wurtzite GaN (space group P6_3mc), substitutional calcium on the gallium site complexed with substitutional indium on the gallium site, charge +1, spin 1, about Cs symmetry, nucleus: Ga with 4 N at 1.92 to 1.96 Å, 1.96 Å from the atom with the most spin, mean of 2 alike by HSE06 (remark: the isotropic part lacks core polarization) → isotropic ⁶⁹Ga hyperfine coupling a -49.5 MHz, axial ⁶⁹Ga hyperfine coupling b (A∥ = a + 2b) 0.85 MHz